{"compound": "regular C-C bond with an added F atom near the SiO2/polar-face 4H-SiC interface (model 4)", "system": "1.1 Å into the 4H-SiC from interface 1, the Si face, (0001), of 4H-SiC against SiO2", "method": "HISS", "remark": "one site in one model; a metastable level in HSE06; the passivant doesn't stay bonded at the defect; the defect moves or rebonds away from this site; its depth differs with its charge; the same calculation in HSE06 missed its lab check", "position of the 0/-1 charge transition level relative to the valence-band maximum of 4H-SiC [eV]": 1.35}